DFT results

DFT-r2SCAN predicts that BaCl2·H2O (Pnma) has a mean Bader basin volume V_Bader of Ba of 25.5 Å³, a mean Bader basin volume V_Bader of O of 16.8 Å³, a mean Bader basin volume V_Bader of H of 2.5 Å³ and a mean Bader basin volume V_Bader of Cl of 32.8 Å³.
DFT-r2SCAN gives Sr3Fe2N4 (Pnna) a mean Bader basin volume V_Bader of Sr of 17.6 Å³, a mean Bader basin volume V_Bader of Fe of 10.5 Å³ and a mean Bader basin volume V_Bader of N of 16.6 Å³.
DFT-r2SCAN gives Gd2Ru2Ir3B4 (Fmmm) a mean Bader basin volume V_Bader of Gd of 16.1 Å³, a mean Bader basin volume V_Bader of Ru of 15.5 Å³, a mean Bader basin volume V_Bader of Ir of 18.9 Å³ and a mean Bader basin volume V_Bader of B of 8.1 Å³.
DFT-r2SCAN predicts that NbRu5Si4 (P4/mmm) has a mean Bader basin volume V_Bader of Nb of 13.7 Å³, a mean Bader basin volume V_Bader of Ru of 15.7 Å³ and a mean Bader basin volume V_Bader of Si of 9.5 Å³.
DFT-r2SCAN predicts that Zr4AuInC2 (P-6m2) has a mean Bader basin volume V_Bader of Zr of 14.0 Å³, a mean Bader basin volume V_Bader of Au of 26.7 Å³, a mean Bader basin volume V_Bader of In of 29.1 Å³ and a mean Bader basin volume V_Bader of C of 14.9 Å³.
r²SCAN+rVV10 predicts that C9H18N2O3S (P21) has a mean Bader basin volume V_Bader of C of 7.8 Å³, a mean Bader basin volume V_Bader of H of 6.0 Å³, a mean Bader basin volume V_Bader of O of 16.9 Å³, a mean Bader basin volume V_Bader of N of 12.6 Å³ and a mean Bader basin volume V_Bader of S of 5.3 Å³.
DFT-r2SCAN gives CaYAuSe3 (P21/m) a mean Bader basin volume V_Bader of Ca of 14.3 Å³, a mean Bader basin volume V_Bader of Y of 14.8 Å³, a mean Bader basin volume V_Bader of Au of 22.4 Å³ and a mean Bader basin volume V_Bader of Se of 32.2 Å³.
DFT-r2SCAN gives La3CoAg2 (Cmmm) a mean Bader basin volume V_Bader of La of 26.2 Å³, a mean Bader basin volume V_Bader of Co of 23.1 Å³ and a mean Bader basin volume V_Bader of Ag of 29.0 Å³.
DFT-r2SCAN gives CuNb3O8 (P21/c) a mean Bader basin volume V_Bader of Cu of 10.4 Å³, a mean Bader basin volume V_Bader of Nb of 9.3 Å³ and a mean Bader basin volume V_Bader of O of 12.6 Å³.
r²SCAN+rVV10 gives BaAu2GeSe3S (P1) a mean Bader basin volume V_Bader of Ba of 28.5 Å³, a mean Bader basin volume V_Bader of Au of 26.9 Å³, a mean Bader basin volume V_Bader of Ge of 14.7 Å³, a mean Bader basin volume V_Bader of Se of 30.1 Å³ and a mean Bader basin volume V_Bader of S of 27.2 Å³.
DFT-r2SCAN gives In3AsS2 (Immm) a mean Bader basin volume V_Bader of In of 19.3 Å³, a mean Bader basin volume V_Bader of As of 26.2 Å³ and a mean Bader basin volume V_Bader of S of 25.4 Å³.
DFT-r2SCAN gives MgRhCuAu (Pmmm) a mean Bader basin volume V_Bader of Mg of 5.1 Å³, a mean Bader basin volume V_Bader of Rh of 19.4 Å³, a mean Bader basin volume V_Bader of Cu of 12.7 Å³ and a mean Bader basin volume V_Bader of Au of 21.2 Å³.
DFT-r2SCAN gives HfRhAu (I4mm) a mean Bader basin volume V_Bader of Hf of 12.5 Å³, a mean Bader basin volume V_Bader of Rh of 18.6 Å³ and a mean Bader basin volume V_Bader of Au of 20.7 Å³.
DFT-r2SCAN gives Ba2YO4 (I4/mmm) a mean Bader basin volume V_Bader of Ba of 25.3 Å³, a mean Bader basin volume V_Bader of Y of 11.6 Å³ and a mean Bader basin volume V_Bader of O of 16.6 Å³.
r²SCAN+rVV10 predicts that Rb2MnTe2 (Ibam) has a mean Bader basin volume V_Bader of Rb of 31.3 Å³, a mean Bader basin volume V_Bader of Mn of 15.9 Å³ and a mean Bader basin volume V_Bader of Te of 57.0 Å³.
DFT-r2SCAN gives CaY2Mg (P4/mmm) a mean Bader basin volume V_Bader of Ca of 20.2 Å³, a mean Bader basin volume V_Bader of Y of 37.5 Å³ and a mean Bader basin volume V_Bader of Mg of 35.9 Å³.
DFT-r2SCAN gives Ba3(BO3)As (P63/mmc) a mean Bader basin volume V_Bader of Ba of 27.3 Å³, a mean Bader basin volume V_Bader of B of 1.9 Å³, a mean Bader basin volume V_Bader of As of 51.5 Å³ and a mean Bader basin volume V_Bader of O of 16.4 Å³.
r²SCAN+rVV10 predicts that CH4BaN6O4 (P-1) has a mean Bader basin volume V_Bader of Ba of 24.6 Å³, a mean Bader basin volume V_Bader of C of 5.0 Å³, a mean Bader basin volume V_Bader of O of 15.6 Å³, a mean Bader basin volume V_Bader of N of 11.2 Å³ and a mean Bader basin volume V_Bader of H of 1.7 Å³.
DFT-r2SCAN predicts that Sc3ZnAl3Ge2 (P-62m) has a mean Bader basin volume V_Bader of Sc of 11.8 Å³, a mean Bader basin volume V_Bader of Zn of 23.8 Å³, a mean Bader basin volume V_Bader of Al of 13.1 Å³ and a mean Bader basin volume V_Bader of Ge of 29.7 Å³.
r²SCAN+rVV10 gives SiOCl2 (P-1) a mean Bader basin volume V_Bader of Si of 3.4 Å³, a mean Bader basin volume V_Bader of O of 17.8 Å³ and a mean Bader basin volume V_Bader of Cl of 34.1 Å³.
DFT-r2SCAN gives Mg3MnAu6 (P21/m) a mean Bader basin volume V_Bader of Mg of 5.7 Å³, a mean Bader basin volume V_Bader of Mn of 11.7 Å³ and a mean Bader basin volume V_Bader of Au of 24.0 Å³.
DFT-r2SCAN gives SrLa7Cu4Sn4O24 (Pm) a mean Bader basin volume V_Bader of Sr of 16.1 Å³, a mean Bader basin volume V_Bader of La of 17.7 Å³, a mean Bader basin volume V_Bader of Cu of 8.5 Å³, a mean Bader basin volume V_Bader of Sn of 9.7 Å³ and a mean Bader basin volume V_Bader of O of 12.6 Å³.
r²SCAN+rVV10 gives ordered BiSb0.5As0.5 (R3m) a mean Bader basin volume V_Bader of Bi of 31.8 Å³, a mean Bader basin volume V_Bader of Sb of 36.1 Å³ and a mean Bader basin volume V_Bader of As of 28.1 Å³.
DFT-r2SCAN gives MgAg5Au6 (Cmmm) a mean Bader basin volume V_Bader of Mg of 5.7 Å³, a mean Bader basin volume V_Bader of Ag of 16.2 Å³ and a mean Bader basin volume V_Bader of Au of 20.2 Å³.